DFT results

1. Si-terminated C49-TiSi2(021) with one Ti atom 1.3 Å below the surface replaced by Ag, axes a < c < b, Ag relaxes off the site: rev-vdW-DF2 (remark: this method missed its lab check on pure metals; the real surface would probably be partly covered by its own adatoms) substitutional energy of Ag at the Ti site (μ_Ag and μ_Ti from the pure solids) 2.51 eV, segregation energy relative to the equivalent site 4.5 Å below the surface (negative if this site is favored) -1.61 eV
2. unsupported 6-cation-layer (111) slab cleaved from ferroelectric o-ZrO2 (Pca21), polar axis c, with 1 × (OH⁻ added on the positive face and H⁺ added on the negative face), doped with 2 N for O and 1 O vacancy per 46 Å² cell, dopants in the middle layers: r2SCAN+rVV10 (remark: not checked against measurements; the doped film is only metastable) average number of cation neighbors of N 4, average nearest-neighbor bond length of N 2.150 Å, mean Bader charge qB of nitrogen -1.70 e, shortest distance from O vacancy to N 4.16 Å, d_min(N–N) 4.39 Å, mean change in the vectors of bonds distant from the dopant sites 0.06 Å
3. sixfold-coordinated site on the α-AlF3 (01-12) surface, reaction Al* + 3 F* + 3 Zn(C2H5)2(g) → Al vacancy + Al(C2H5)3(g) + 3 ZnF(C2H5)(g) at a top Al atom (originally bonded to 6 F), 1.92 nm² cell: ωB97M-V//r2SCAN+rVV10 (remark: r2SCAN+rVV10 missed its lab check on which materials etch) overall reaction energy, normalized per atom removed 7.82 eV
4. pristine Ru(0001), C atom (in C7H9; bonded to 3 C, and to Ru of the surface) of the adsorbed product of the step Ru(EtCp)2 → Ru(EtCp)* + EtCp*, coverage 0.99 per nm²: r2SCAN ΔSCF on r2SCAN+rVV10 geometries (remark: its lab check passed, but had no case like this; the product may have lower forms) EB(C 1s) (EF = 0, calibrated to one experimental line) 284.66 eV
5. gas-phase dissociative electron attachment e⁻ + MnCp(CO)(NCMe) → Mn(CO)(NCMe) + Cp⁻, NCMe: acetonitrile: ωB97M-V//ωB97X-D3(BJ) (remark: not checked against measurements; a ground state's spin is unsure; spin-contaminated) thermochemical threshold at 0 K 1.28 eV
6. ZnF2(110), ligand transfer F* + SOCl2 → Cl* + SOFCl, which hands Cl to a top Zn atom (originally bonded to 5 F), 1.65 nm² cell: rev-vdW-DF2//r2SCAN+rVV10 (remark: r2SCAN+rVV10 missed its lab check on barriers; a lower path may exist; a more strongly bound state lies off this path) Ea,overall (largest rise from any state to a later one, incl. desorption) 0.82 eV
7. H-terminated Ge(100)-(2×1) (one H per dimer atom), band of the umbrella of CH3 bonded to Si (3 modes per cell) at the reacting site after the step Ge-H* + SiMe3(NMe2) → Ge-SiMe3* + HNMe2, 1.3 nm² cell: r2SCAN+rVV10 (remark: not checked against measurements; the product may have lower forms) surface-normal component of the infrared intensity per cell 6.2 km/mol
8. short-circuited capacitor of tetragonal P4mm PbZr0.5Ti0.5O3(001) with TiC(001) electrodes, 17 cation planes thick, ending in (Zr,Ti)O2, ordered alloy, rock-salt TiC strained to fit the film, abrupt single-domain model: RPBE on r2SCAN+rVV10 geometries (remark: not checked against measurements; the electrode is strained by up to 7.7%; carriers spilled into the film in r2SCAN+rVV10, so barriers and fields reflect a pinned band edge, not the interface) out-of-plane electric field in the film (negative when opposite to the polarization) -3.4 MV/cm
9. orthorhombic P (phosphorus) (space group No. 64), black-phosphorus-type structure, axes a < c < b, in tension along [001], other stresses relaxed: r2SCAN+rVV10 gap between the layers (at 27.5% tensile strain) 3.161 Å, gap between the layers (at 30% tensile strain) 3.059 Å, gap between the layers (at 32.5% tensile strain) 2.936 Å
10. wurtzite Al0.67Sc0.33N(0001) thin-film capacitor with its top and bottom Mo(110) electrodes shorted together, 8 cation planes thick, ordered alloy with zigzag chains of the rarer cation, bcc Mo strained to fit the film, abrupt single-domain model, polarized from bottom to top, with one N vacancy in the layer of cation plane 5 from the bottom, one per 83 Å², neutral cell, planes counted from the interface that the polarization points away from: r2SCAN+rVV10 (remark: not checked against measurements) out-of-plane polar cation–anion displacement in cation layer 7 0.55 Å, out-of-plane polar cation–anion displacement in cation layer 8 0.58 Å
11. N(CH3)2 adsorbed on Al-terminated Al3Ta(110) precovered with 17.2 Al per nm², 1.4 nm² cell: rev-vdW-DF2 d_min(N–Al), adsorbate N to surface Al 2.00 Å, adsorbate C–H bond length 1.10 Å, adsorbate C–N bond length 1.49 Å
12. gas-phase dissociation BMe2(dmae) → BMe(dmae) + CH3, dmae: 2-dimethylaminoethoxo: ωB97M-V//ωB97X-D3(BJ) (remark: not checked against measurements) 0 K bond dissociation energy 4.21 eV